When Sc4InAlN6 (space group Amm2) is calculated with TM, the ΔH_f is -1.45 eV/atom.
When trigonal AlB₂N₃ (space group P3m1, no. 156) ((11-20) plane strained biaxially by -1%) is calculated with r2SCAN, the calculated electronic band gap is 3.63 eV.
When rhombohedral LaAgO₃ (space group R-3c, no. 167) is calculated with r2SCAN+D3(BJ), the density of states within about 0.2 eV of the Fermi energy is 0.173 states/eV per atom.
We ran r2SCAN on tetragonal Mg₃Ca (space group I4/mmm, no. 139) (using the Mg₃Y cell parameters) and found that its density of states within about 0.2 eV of the Fermi energy is 0.575 states/eV per atom.
We ran PBEsol on rhombohedral InGaPSb (space group R3m, no. 160) and found that its cell volume per atom is 27.0 Å3/atom.
We ran optPBE-vdW on tetragonal Li₃PSe₄ (space group I-42m, no. 121) and found that its elastic constant C13 is 25.05 GPa, its elastic constant C33 is 32.69 GPa, its elastic constant C44 is 17.01 GPa, its Poisson's ratio from the Hill-averaged bulk and shear moduli is 0.331, its polycrystalline longitudinal sound velocity is 3.627 km/s and its speed of sound (shear waves, polycrystal) is 1.821 km/s.
We ran optB88-vdW on Sc6RhP2 (space group P-62m) and found that its density of states within about 0.2 eV of the Fermi energy is 1.387 states/eV per atom.
When TiPt6Pd (space group P4/mmm) (at 15 GPa) is calculated with r2SCAN, the unit cell dimension a is 5.458 angstrom, the unit-cell edge length c is 3.847 angstrom, the density ρ is 19.20 g/cm³, the average nearest-neighbour interatomic distance is 2.704 angstrom, the shortest center-to-vertex distance in the Pt coordination polyhedron is 2.687 angstrom and the longest Pt bond length in the first coordination shell is 2.771 angstrom.
We ran mBEEF on cubic BaLa₃Pd (space group Pm-3m, no. 221) and found that its density of states within about 0.2 eV of the Fermi energy is 2.215 states/eV per atom.
When orthorhombic Mg₂Cd₂HgTe₅ (space group Imm2, no. 44) ((100) plane strained biaxially by -0.8%) is calculated with r2SCAN (remark: without LO-TO splitting), the maximum zone-center phonon frequency (no LO-TO splitting) is 256 cm^-1.
When cubic NiLa₃O (space group Pm-3m, no. 221) is calculated with SevenNet-l3i5 (machine-learned potential) (remark: without LO-TO splitting), the maximum zone-center phonon frequency (no LO-TO splitting) is 266 cm^-1.
We ran PET-OMAD-S (machine-learned potential) on RbKZn2Sb2 (space group P-3m1) and found that its bulk modulus K is 27 GPa.
When orthorhombic Rb₂CuAuC₄ (space group Pmmm, no. 47) is calculated with LDA (remark: doubtful: it relaxed to a cell whose proportions differ from the given one's by over 8%), the calculated E_g (direct) is 1.490 eV.
When tetragonal SrRh₂B₂N (space group I4/mmm, no. 139) is calculated with LAK, the density of states within about 0.2 eV of the Fermi energy is 0.226 states/eV per atom.
We ran r2SCAN on monoclinic Sr₂CaPbTe₄ (space group P2/m, no. 10) (+1% [001] uniaxial strain) and found that its unit cell dimension a is 8.038 angstrom, its b lattice parameter is 4.649 angstrom, its unit-cell edge length c is 8.169 angstrom, its density ρ is 5.383 g/cm³, its average nearest-neighbour interatomic distance is 3.272 angstrom and its shortest center-to-vertex distance in the Pb coordination polyhedron is 3.277 angstrom.
Experiment gives In0.25Ga0.75As (alloy, F-43m) a band gap of 1.18 eV (film, strained on GaAs, optical measurement). We ran HSE06 on monoclinic InGa₃As₄ (space group Cm, no. 8) and found that its calculated electronic band gap is 0.81 eV.
We ran r2SCAN+rVV10 on tetragonal Mg₄TiAg (space group P4/mmm, no. 123) (using the Mg₄ScAg cell parameters) and found that its density of states within about 0.2 eV of the Fermi energy is 0.623 states/eV per atom.
In the lab, unstrained Cu5Sn (phase not stated) shows a resistivity of 27.5 μΩ cm (298 K). We ran r2SCAN on rhombohedral Cu₅Sn (space group R32, no. 155) (using the Cu₅Ge cell parameters) and found that its resistivity ρ at 300 K is 5.3 μΩ cm.
We ran LDA on PbAl2O4 (space group P6322) and found that its ΔH_f is -2.75 eV/atom.
We ran HSE06 on tetragonal TiSiC₂ (space group P-4m2, no. 115) (uniaxial [001] strain of +2%, laterally clamped) and found that its calculated E_g (direct) is 0.978 eV.
We ran r2SCAN on Rb2MnF4 (space group I4/mmm) (remark: doubtful: two programs disagree under PBEsol) and found that its calculated electronic band gap is 3.16 eV.
When V2GeC (space group P63/mmc) is calculated with r2SCAN (remark: without LO-TO splitting), the maximum zone-center phonon frequency (no LO-TO splitting) is 667 cm^-1.
When HP3-SiS₂ is calculated with PET-OMAD-S (machine-learned potential), the bulk modulus K is 24 GPa.
In experiments on unstrained WO3 (P21/c), the smallest direct gap is 3.5 eV (direct optical gap, photoelectrochemical). We ran HSE06 on tetragonal WO₃ (space group P-42₁m, no. 113) ((001) plane strained biaxially by +0.75%) and found that its calculated E_g (direct) is 2.766 eV.